Computed values

With ωB97M-V//PBE0-D3(BJ), we obtain for the gas-phase reaction Ge(tBu)4 → GeH(tBu)3 + Me2C=CH2 (remark: not checked against measurements) a single-step barrier height in enthalpy at 298 K of 393.8 kJ/mol, a Δ‡G (one step, 298 K, 1 bar) of 381 kJ/mol, a Δ‡G (one step, 500 K, 1 bar) of 374 kJ/mol and a Δ‡G (one step, 700 K, 1 bar) of 369 kJ/mol.

With DD-PBE0 on HSE06 geometries, we obtain for interstitial O in hexagonal La2O3 (P-3m1) (charge +1, spin 1/2, about Ci symmetry, nucleus: La with 7 O at 2.29 to 2.73 Å, 2.6 Å from the atom with the most spin, mean of 2 alike) (remark: this charge is never the stable one; the isotropic part lacks core polarization) a ¹³⁹La isotropic hyperfine coupling constant of -4.52 MHz and a ¹³⁹La dipolar hyperfine term A_dip (A∥ = A_iso + 2A_dip) of 3.49 MHz.

With r2SCAN on r2SCAN+rVV10 geometries, we obtain for the reaction P-O + H2 → P-H + H-O of one molecule with one P-O bond in P-doped silica glass (PSG, atomic P/Si = 1/8, Si32P4O74 supercell) (at a typical P–O–P linkage of 133°, breaking bond 1.59 Å, target P bonded to 4 O, leaving O to 2 P) (remark: not checked against measurements; the glass is a bond-switching model) a pre-reactive complex energy relative to the separated reactants (free molecule and empty glass) of 0.01 eV.

With RPBE//rev-vdW-DF2, we obtain for CF2O/Ir(211) (remark: the same calculation in rev-vdW-DF2 missed its lab check) a chemisorption or physisorption energy (negative if bound) of -0.43 eV and a formation energy referenced to gas-phase H2O, CH4, HF and H2 of 2.57 eV.

With r2SCAN-D4/SMD//B3LYP-D4, we obtain for aqueous Ge-Si scission with HF2⁻ as the etching species (GeH(SiH3)F-SiH3 cluster for SiGe) (3 extra explicit H2O, [etchant] = 1 M, associative pathway) (remark: this method missed its lab check; rough, as its top isn't a saddle; ωB97M-V's barriers for Ge and SiGe are far above those from measured etch rates) a free energy of activation ΔG_act (25 °C, max. rise from reactants or any prior minimum) of 142.7 kJ/mol and a log10 of the pseudo-first-order Eyring rate constant per bond in s⁻¹ at 25 °C and 1 mol/L etchant of -12.2.

With CCSD(T)//ωB97X-D3(BJ), we obtain for the gas-phase ligand-exchange reaction SiH(CH3)3 + SiH2Cl2 → SiHCl(CH3)2 + SiH2ClCH3 (remark: not checked against measurements) an enthalpy barrier at 298 K with respect to the free reactants on the singlet potential energy surface of 235.4 kJ/mol.

With HSE06 on r2SCAN geometries, we obtain for 4H-SiC (P63mc) with a substitutional N concentration of 3.0×10²¹/cm³ (6.25% of C lattice sites) (r2SCAN cell dimensions of the dopant-free crystal, periodic neutral dopants, k site 4-fold coordinated by Si, local point group 3m, spin-orbit effects excluded) (remark: not checked against measurements) a calculated energy gap of the pure host crystal of 3.137 eV.

Calculations on the gas-phase protolysis Ir(acac)(CO)2 + CH3OH → Ir(CH3O)(CO)2 + Hacac (Hacac: acetylacetone (enol), acac: acetylacetonate) with ωB97X-D3(BJ) yield a distance between the Ir and O atoms of the reacting bond in the first reactant of 2.04 Å, a Mayer bond order (MBO) of the reactive Ir–O bond in the first reactant of 0.94, a Hirshfeld stockholder charge of the first reactant's iridium atom of 0.09 e, a r(H-O) for the reacting bond of reactant 2 of 0.96 Å and a H–O Mayer bond order in the second reactant (reacting bond) of 0.98.

With HSE06 on r2SCAN geometries, we obtain for an O atom (bonded to 1 In, 1 Ga and 2 Zn; 3.71 Å from the defect) at an O vacancy holding one H (charge -1; as H on metal; the missing O was bonded to 2 In and 1 Ga; nearest metals In at 1.8 Å, Ga at 2.1 Å, In at 2.4 Å, In at 3.5 Å and Ga at 3.5 Å) in a-InGaZnO4 (cooling rate 270 K/ps) (remark: such values missed their lab check; a learned potential made the glass; it may ionize in a larger cell; metals trap two of the electrons, and in HSE06 such forms are almost never as stable as charge +1; the sign means little, as η is near 1) an oxygen-17 quadrupolar coupling C_Q of -2.48 MHz.

With r2SCAN+rVV10//rev-vdW-DF2, we obtain for the reaction CH3C(CH2)CH2* → tmm* + H* on Ru(10-15) (tmm: trimethylenemethane) (remark: not checked against measurements) a reaction energy with each species adsorbed separately of -0.31 eV.

Calculations on a Ga atom (bonded to 4 O; 3.59 Å from the defect) at an O vacancy holding one H (charge -1; as H on metal; the missing O was bonded to 1 Ga and 3 Zn; nearest metals Zn at 1.4 Å, Zn at 1.9 Å, Zn at 2.0 Å, Ga at 2.3 Å and Zn at 3.3 Å) in amorphous Ga-Zn-O with Ga:Zn = 1:5 with DFT (r2SCAN) (remark: not checked against measurements; a learned potential made the glass; it may ionize in a larger cell; metals trap two of the electrons, and in HSE06 such forms are almost never as stable as charge +1; without the cell's charged background, about 0.2 eV higher per unit of positive charge; with the core hole its sign may differ) yield an initial-state chemical shift of the Ga 1s binding energy from its mean in the defect-free film of -0.52 eV and a Ga 1s binding energy shift in the initial-state approximation, relative to the same atom without the defect of 0.01 eV.

Calculations on the gas-phase reaction YCl3(C2H4)⁻ → YCl2(C2H4)⁻ + Cl with ωB97M-V//ωB97X-D3(BJ) (remark: not checked against measurements) yield a 0 K dissociation energy of 4.85 eV.

With RPBE + defect scattering theory, we obtain for off-center B on Ta's site in TaSi2 (P6222) (remark: not checked against measurements) a direction-averaged residual resistivity per atomic percent in the dilute limit of 62.5 μΩ cm per at.%.

Calculations on gaseous NiCl2(SMe2) (name: dichloro(dimethyl sulfide)nickel) with binary-encounter-Bethe (BEB) theory on Hartree-Fock orbitals with an ωB97M-V threshold (remark: not checked against measurements; its ionization threshold is unsure; Hartree-Fock's electronic state may differ from DFT's) yield an ionization rate constant K_iz for Maxwellian electrons at T_e = 2 eV of 3.3e-16 m³/s, an ionization rate constant K_iz for Maxwellian electrons at T_e = 3 eV of 3e-15 m³/s, an ionization rate constant K_iz for Maxwellian electrons at T_e = 5 eV of 2.1e-14 m³/s and an ionization rate constant K_iz for Maxwellian electrons at T_e = 10 eV of 1.2e-13 m³/s.

With r2SCAN+rVV10, we obtain for a single Ru adatom on monolayer MoS2 under 3% of biaxial tension (remark: this method missed its lab check on metal adatoms) an E_ads (vs. isolated atom, negative = bound) of -3.023 eV.

With DD-RSH-CAM, we obtain for Ag(Si) in sinoite (disilicon dinitride oxide) a ZPL energy for electron capture by the -1 charge state of 4.62 eV, a Franck–Condon shift for electron capture at charge -1 of 0.75 eV, an average phonon energy for electron capture in charge state -1 of 106 meV, a S (Huang–Rhys, lower bound) for e⁻ capture at q = -1 of 7.1, a classical electron capture barrier ΔE_b (initial charge -1) of 5.00 eV and a PL band maximum ħω_max for radiative capture of a CBM electron in charge state -1 of 3.87 eV.

With LAK on r2SCAN geometries, we obtain for a Ga atom (bonded to 4 O at 1.84 to 1.88 Å) in amorphous In-Ga-Zn oxide (In:Ga:Zn = 1:3:2) (defect-free, quenched sample 4) (remark: such values missed their lab check; a learned potential made the glass) a ⁷¹Ga quadrupole coupling C_Q (eQV_zz/h) of -17.0 MHz.

Calculations on Al-site Fe at the (111) ISF in aluminum nitride (F-43m, #216) (in the q = 0 charge state) with HSE06 on r2SCAN geometries (remark: not checked against measurements) yield a ΔE_seg (site adjacent to the fault plane, nearest position, negative = segregation favored) of 0.076 eV and a minimum segregation energy among sites near the fault, negative if attractive of -0.003 eV.

Calculations on a single gas-phase pair of neutral Hf and Ta atoms (lowest-energy state found, zero impact parameter, as a function of c.m. collision energy) with scalar-relativistic PBE0 (remark: not checked against measurements; lacks spin-orbit coupling, which matters here) yield a r_min(E = 1 eV) of 1.825 Å, a r_min(E = 3 eV) of 1.750 Å, a r_min(E = 10 eV) of 1.612 Å, a r_min(E = 30 eV) of 1.424 Å and a r_min(E = 100 eV) of 1.187 Å.

Calculations on *SiH3SiH → *SiH3 + *SiH on the Si-terminated (111) facet of C54-TiSi2 with rev-vdW-DF2 (remark: not checked against measurements) yield a reaction energy with each species adsorbed separately of -0.10 eV.

Calculations on the reaction [C4H9O3P]H* + RuCp2 → [C4H9O3P]Ru(C5H5)* + CpH (RuCp2 = bis(cyclopentadienyl)ruthenium) at a full inhibitor layer of butylphosphonic acid (bound by BuPO3H2 + OH* → PC4H10O3* + H2O; 3.4 per nm²), less one molecule per cell, on amorphous SiO2 with 4.1×10¹⁴ OH/cm² (cell footprint 1.45 nm², gas pressure set to 10 Pa) with transition-state theory on r2SCAN+rVV10 (remark: not checked against measurements; one patch of a glass that a learned potential made; the slab has a lower form; with estimated vibrations) yield a log10 of the site-normalized net reaction rate in s⁻¹ at 150 °C, with competing channels neglected of -15.6, a log10 of the site-normalized net reaction rate in s⁻¹ at 250 °C, with competing channels neglected of -12.8 and a log10 of the site-normalized net reaction rate in s⁻¹ at 350 °C, with competing channels neglected of -10.8.

Calculations on an adatom of Sc on free-standing monolayer h-BN with rev-vdW-DF2 (remark: such values missed their lab check) yield a (2+/+) thermodynamic transition level above the valence band edge of -1.46 eV, a Fermi-level position of the +2/+1 charge-state transition, with the vacuum level as zero of -7.43 eV, a (+/0) thermodynamic transition level above the valence band edge of 1.70 eV and a Fermi-level position of the +1/0 charge-state transition, with the vacuum level as zero of -4.27 eV.

Calculations on Cu5Sn2Te7 (C2) (r2SCAN structure, axes b < c < a) with PBEsol + Boltzmann transport with a constant mean free path (remark: the same calculation in r2SCAN missed its lab check; without dispersion, so weakly bound layers or chains may lie too far apart) yield a Hall carrier concentration n_H at 295 K (from the magnitude of the mean R_H) of 0.411 ×10²² cm⁻³ and a Hall mobility at 295 K normalized to a 1 nm mean free path of 3.53 cm²/Vs.

Calculations on an O atom (neighbours Zn at 1.95 Å (which has 5 O), In at 2.04 Å (5 O), In at 2.12 Å (6 O); 2.78 Å from the defect) at an O vacancy (charge 0; the missing O was bonded to 4 In; nearest metals In at 2.2 Å, In at 2.2 Å, In at 2.4 Å, In at 2.4 Å and In at 3.1 Å) in non-crystalline In–Ga–Zn oxide with [In]:[Ga]:[Zn] = 4:2:3 with LAK with a full core hole on r2SCAN geometries (remark: such values missed their lab check; a learned potential made the glass) yield a chemical shift of the O K absorption edge onset vs. the same atom with the defect absent of -1.00 eV and an O K-edge absorption centroid shift relative to the same atom without the defect of 0.11 eV.

Calculations on o-ZrO2 (Pca2₁, polar) ((011)-oriented film, ε = 0% (biaxial), monodomain, x1 along the long cell axis, x3 along P referenced to fluorite) with DFT-PBEsol (remark: not checked against measurements) yield a substrate-clamped piezoelectric constant d33,f in the out-of-plane direction of -1.90 pm/V.

With ωB97X-D3(BJ), we obtain for gaseous Ni(CO)(CNMe)⁺ (doublet, cation of: carbonyl(methyl isocyanide)nickel) a Hirshfeld partial charge on nickel of 0.39 e, a CO ligand charge (Hirshfeld) of 0.23 e, a Hirshfeld charge on the methyl isocyanide ligand of 0.38 e, a spin population (Hirshfeld) of the nickel atom of 0.98, a Hirshfeld ρ_s(CO ligand) of 0.01 and a Hirshfeld spin population on the methyl isocyanide ligand of 0.01.

Calculations on the reaction CH2C(CH)O* → CH2CO* + CH* on Ni(111) with optB88-vdW//rev-vdW-DF2 (remark: the same calculation in rev-vdW-DF2 missed its lab check) yield a forward activation barrier from the adsorbed reactant of 0.54 eV.

Calculations on the reaction Na-O + H2O → Na-OH + H-O of one molecule with one Na-O bond in Na2Si2O5 (amorphous) (for cleavage of one typical Na–O bond of length 2.2 Å, Na center bound to 6 O, departing O bound to 1 Si and 3 Na, angles at O of 93°, 103° and 124° to the bond) with PBE0-D3(BJ) on r2SCAN+rVV10 geometries (remark: barely checked against measurements; a learned potential made the glass; other bonds change too; probably about 0.2 eV too low, to judge by coupled cluster on molecules; the search is unsure in glasses with a metal; the attacked bond doesn't fully break) yield a transition state energy E_TS (referenced to the free gas and pristine glass) of 0.36 eV.

Calculations on gaseous Nb(NtBu)(OH)2 (name: (tert-butylimido)dihydroxoniobium) with ωB97M-V//ωB97X-D3(BJ) yield a contribution of niobium 4d atomic orbitals to the molecular orbital holding the excess electron in the relaxed anion of 57 %, a contribution of niobium 5s atomic orbitals to the molecular orbital holding the excess electron in the relaxed anion of 39 % and a √⟨r²⟩ of the excess-electron orbital at the anion's equilibrium structure of 1.9 Å.

With r2SCAN+rVV10, we obtain for a C atom (bonded to 3 H and Al; one of 2 alike) of intact adsorbed AlMe3 on Mo(110), with half a layer of O in threefold hollows (2×1) (coverage 0.89 per nm²) (remark: at best metastable, as a reacted form is lower) a length of the shortest carbon–hydrogen bond of 1.09 Å, a C-H bond length (max) of 1.10 Å, a bond distance R(C–Al) of 1.95 Å and a vertical offset Δz from the highest non-H atom of the pre-adsorption surface of 2.9 Å.

Calculations on Pt(Si) in silicon-I with r2SCAN with HSE06 band edges yield a lowest stable charge state of -1 e.

Calculations on the dissociative attachment process e + Hf(SiCl3)Cl3 → Cl + Hf(SiCl3)Cl2⁻ in the gas phase with B2GP-PLYP-D3(BJ)//ωB97X-D3(BJ) (remark: not checked against measurements) yield a minimum energy thermochemically required for the reaction at 0 K of 3.47 eV.